Simulation summary

- GaInO4Zn (P2/m, #10), Re on the Ga site (Re_Ga), Ga and Zn ordered in rows, charge +3, spin 1/2, about Cs symmetry, nucleus: Re with 5 O at 1.79 to 2.08 Å, part of the defect and with the most spin: PBEsol on HSE06 geometries (remark: transition-metal guests' couplings missed their lab check; the orbital term is left out, and may be large) axial ¹⁸⁷Re hyperfine coupling b (A∥ = a + 2b) -207 MHz